First-principles data

[PBEsol] W3Ge2Si4 (Cm), under biaxial strain of +2.25% in the (001) plane, other dimensions fixed: density of states within about 0.2 eV of the Fermi level = 0.165 states/eV per atom